surface reaction cyclo[CH$_2$CH$_2$CHCHCH](ads) → CpH(ads) + H(ads) on NbSi$_2$(10$\bar{1}$2) with Si termination; optB88-vdW//rev-vdW-DF2 (remark: the same calculation in rev-vdW-DF2 missed its lab check; the surface itself rearranges; the barrier may be far too high, as the path may not begin at the reactant's lowest pose); energy barrier for the surface reaction from the adsorbed initial state 1.39 eV
TaN [P$\bar{6}$m2, no. 187], vacancy-mediated migration of Mo, on the Ta sublattice, in a pair with one Ta vacancy; PBEsol on r2SCAN geometries (remark: the same calculation in r2SCAN missed its lab check); Q at fixed vacancy concentration 3.54 eV
bare C54-TiSi2(001), tetrakis(ethylmethylamido)hafnium adsorbed, 1.57 nm² cell, gas at 10 Pa; transition-state theory on optB88-vdW//r2SCAN+rVV10 (remark: not checked against measurements; includes a rearrangement of the surface; the slab has a lower form); log₁₀ of the equilibrium fractional surface coverage of the undissociated molecule at 250 °C, reactions excluded 0.0
bare CoSi2(111), ending in a Si-Co-Si trilayer, F atom (in C4F5; bonded to C; one of 5 alike) of reacted hexafluorobutadiene (split into C4F5 (on Co and Si) and F (on Si)), coverage 0.91 per nm²; RPBE ΔSCF on r2SCAN+rVV10 geometries (remark: not checked against measurements; other products may be lower); F 1s core-electron binding energy (CEBE) shift vs. isolated C$_4$F$_6$ (F attached to C, 1.31 Å from the adjacent heavy atom), with the work function of the surface without adsorbate added -4.20 eV
L12 Ni$_3$Ge, DFT-r2SCAN optimised crystal structure; r2SCAN + SOC; ballistic conductance per unit area across the (001) plane 0.264 ×10¹⁵ S/m²; ballistic conductance per unit area across the (110) plane 0.295 ×10¹⁵ S/m²; ballistic conductance per unit area across the (111) plane 0.297 ×10¹⁵ S/m²
baddeleyite-type HfO$_2$, Ta incorporated on the Hf sublattice, M$_{tot}$ = 1 μ_B at q = 0, M$_{tot}$ = 2 μ_B at q = -1; DFT (r2SCAN) (remark: such values missed their lab check); E$_{rel}$ (q = 0, from the q = -1 geometry) 0.73 eV; Huang–Rhys factor in charge state 0, starting from the geometry of charge state -1 14; effective mode energy in charge state 0, one-dimensional 0/-1 configuration coordinate 42 meV; effective mode energy in charge state -1, one-dimensional 0/-1 configuration coordinate 39 meV
Ti$_2$N [P4$_2$/mnm, no. 136], H at a vacancy trap on the N sublattice, hydrogen with 6 Ti in its first coordination shell; PBEsol on rescaled r2SCAN geometries (remark: not checked against measurements); ZPE-uncorrected E$_{bind}$(H_i–vacancy) with attraction taken as positive 0.36 eV; H–vacancy binding energy (relative to interstitial H, positive for attraction, with r2SCAN ZPE correction) 0.39 eV
bare Ru(0001) versus amorphous Si2N2O with 1.7 NH2, 3.4 OH and 3.4 NH per nm², initial uptake of tricarbonyl(trimethylenemethane)ruthenium after the inhibitor aniline (100 Pa; a layer with a one-molecule gap in each cell wherever it stays), at 10 Pa precursor; transition-state theory on rev-vdW-DF2//r2SCAN+rVV10 (no better than guessing on published processes) (remark: this method missed its lab check on sticking probabilities; first steps on ideal surfaces, not a film's selectivity; one patch of a glass that a learned potential made; the limits are for a further step that takes 1 s or no time; the slab has a lower form; this approach missed its lab check on selectivity; uptake on Ru(0001) may be too high); lower bound on log10(r$_{uptake}$ on Ru(0001) / r$_{uptake}$ on Si$_2$N$_2$O) at 150 °C 10.3; lower bound on log10(r$_{uptake}$ on Ru(0001) / r$_{uptake}$ on Si$_2$N$_2$O) at 250 °C 9.3; lower bound on log10(r$_{uptake}$ on Ru(0001) / r$_{uptake}$ on Si$_2$N$_2$O) at 350 °C 8.5; upper limit of log10 of the uptake rate on Ru(0001) over that on Si$_2$N$_2$O at 150 °C 15.0; upper limit of log10 of the uptake rate on Ru(0001) over that on Si$_2$N$_2$O at 250 °C 14.7; upper limit of log10 of the uptake rate on Ru(0001) over that on Si$_2$N$_2$O at 350 °C 13.0
a single Ru adatom at a B step (with a triangular microfacet), with Sn in every third site of its edge, of Ru(0001); transition-state theory on r2SCAN+rVV10 with PBEsol's prefactor (remark: this method missed its lab check on barriers; the program warned about an electronic state; functionals disagree on its spin; the slab's magnetism may be an artefact; the added element's arrangement is assumed); periphery-diffusion hopping rate per path along the foot of the step at 25 °C 5.1e-07 s⁻¹; periphery-diffusion hopping rate per path along the foot of the step at 100 °C 0.0031 s⁻¹; periphery-diffusion hopping rate per path along the foot of the step at 250 °C 62 s⁻¹; periphery-diffusion hopping rate per path along the foot of the step at 400 °C 15000 s⁻¹
OH-terminated SiO$_2$(101) (α-cristobalite, single silanols, 4.9 OH nm⁻²), etch step (*O)3ZrF + HF(g) → (*O)2ZrF2···*OH (HF adding across the Zr-O back bond; Zr in place of the reacting Si atom), A$_{cell}$ = 1.63 nm²; rev-vdW-DF2//r2SCAN+rVV10 (remark: not checked against measurements; a lower adsorbed state, with the proton already passed, may exist); energy of adsorption before reaction (negative = favourable) -0.81 eV
gas-phase dissociation GaH2(NEtMe)⁻ → GaH(NEtMe) + H⁻; ωB97M-V//ωB97X-D3(BJ) (remark: not checked against measurements; the ion is at best metastable); energy change on dissociation at 0 K 2.68 eV
aqueous [Sc(HO2)2(H2O)4]⁺, distorted dodecahedral, singlet, ligand bound by 2 O and 2 OH, protonated at coordinated O ×2; ligand, in any protonation state: peroxide; ωB97M-V/SMD//B3LYP-D4 with no outer waters; HOMO eigenvalue -9.979 eV; orbital energy of the possibly diffuse LUMO 0.439 eV; continuum-model energy of solvation -478.0 kJ mol⁻¹; dipole moment in the center-of-mass frame 20.87 D
interstitial H near the interface of amorphous Al2O3 on amorphous In3GaZn2O8, 0.2 Å into the amorphous Al2O3 from interface 2, bonded to 1 O at charge +1, bonded to 1 Ga at charge -1; TASK (remark: one site in one model; the H stays a proton, with its electrons on the stack's own atoms; its depth differs with its charge; the same calculation in HSE06 missed its lab check); effective correlation energy U_eff at charge state 0 -2.73 eV
Si$_4$O$_5$N$_2$-on-silicon system with (001) substrate orientation, O atom (bonded to 2 Si at 1.61 to 1.62 Å with an angle of 161°; 2.6 Å from the defect's centre; 1.2 Å into the amorphous Si4O5N2 from the interface) at interstitial O (charge 0; 0.9 Å into the Si from the interface) in a stack; PBEsol ΔSCF on HSE06 geometries (remark: atoms' shifts narrowly missed their lab check; one small model of the interface); ΔE$_B$(O 1s) referenced to the average line position inside the a-Si$_4$O$_5$N$_2$ layer without the defect -0.43 eV; initial-state contribution to the O 1s core-level shift relative to the mean line position inside defect-free amorphous Si$_4$O$_5$N$_2$ -0.09 eV; final-state contribution to the O 1s core-level shift relative to the mean line inside defect-free amorphous Si$_4$O$_5$N$_2$ -0.34 eV
polar orthorhombic (Pca21) Hf0.5Zr0.5O2 with Pb on 6.25% of the cation sites and compensating vacancies on 3.12% of the O sites, stress-free, one quasi-random Hf15Zr15Pb2O62 cell; DFT (LDA) (remark: not checked against measurements); average ion-clamped dielectric constant ε$_∞$ 5.48
Ca2Cu6P5 [I4/mmm], r2SCAN structure; LAK + Boltzmann transport with a constant relaxation time (remark: the same calculation in r2SCAN missed its lab check on Hall coefficients for a constant mean free path); ordinary Hall effect (OHE) coefficient in a weak a-axis magnetic field at 295 K (negative for electrons) 5.85 ×10⁻¹⁰ m³/C; weak-field ordinary Hall constant at 295 K for a c-axis field (positive if hole-like) 3.95 ×10⁻¹⁰ m³/C; orientationally averaged weak-field ordinary Hall coefficient at 295 K 5.22 ×10⁻¹⁰ m³/C